DFT results

crystal, symmetry, case, theory, remark, result
Fe-Sn compound Fe₂Sn, P3̄m1, spin-unpolarized, r²SCAN, doubtful: so small a gap may close between the k-points, theoretical electronic band gap 0.1 eV
BaSr2MgTe4, P-1, -, GGA-PBEsol, -, effective mass of electrons 0.22 m_0